DFT results

Task: estimate the r2SCAN result for Pd$_{7}$SbTe$_{2}$ [I4/mmm].
Answer: optical dielectric constant (real part, 633 nm) -5.0 and imaginary part of the dielectric function at 633 nm 8.2

Q: What does r2SCAN give for SnInCa$_{2}$ [P4/mmm]?
A: The colour parameter L* is 80, the CIELAB a* (+ red, − green) is 2, the CIELAB b* is 12 and the chroma in the CIE L*a*b* colour space is 12.

Q: What does r2SCAN+rVV10 give for AlInCu$_{2}$Te$_{4}$ [I$\bar{4}$]?
A: The electron effective mass m* is 0.19 m₀.

Task: estimate the r2SCAN+U+rVV10 result for VCs$_{2}$I$_{2}$Cl$_{4}$ [Immm].
Answer: EFG V$_{zz}$ (Cl) 10.4 ×10²¹ V/m², (V$_{xx}$ − V$_{yy}$)/V$_{zz}$ at the Cl site 0.20, size of the Cl NMR quadrupolar coupling C$_{Q}$ 20.6 MHz and position of the highest-frequency peak in the chlorine NQR spectrum 10.4 MHz

Q: What does r2SCAN+U give for Cr$_{2}$InFeO$_{8}$ [C2/m]?
A: The 44 component of the elastic stiffness tensor in Voigt notation is 49.5 GPa, the 55 component of the elastic stiffness tensor in Voigt notation is 52.0 GPa, the 66 component of the elastic stiffness tensor in Voigt notation is 37.6 GPa, the 15 component of the elastic stiffness tensor in Voigt notation is -4.4 GPa, the 25 component of the elastic stiffness tensor in Voigt notation is 3.6 GPa and the 35 component of the elastic stiffness tensor in Voigt notation is 5.2 GPa.

Task: estimate the r2SCAN result for Zr5N6 [C2/m].
Answer: heat of formation -1.84 eV/atom

Task: estimate the HSE06 result for Ba3Sc2Sb4 [C2/m].
Answer: theoretical E$_{gap}$ 0.36 eV

Task: estimate the r2SCAN result for RhNiSc$_{6}$ [I4/mmm].
Answer: Sc 3d electron count per atom (filled states) 1.9, occupied Sc 3d band center relative to the Fermi level -1.40 eV, Ni 3d electron count per atom (filled states) 8.9, occupied Ni 3d band center relative to the Fermi level -2.08 eV, Rh 4d electron count per atom (filled states) 8.4 and occupied Rh 4d band center relative to the Fermi level -2.97 eV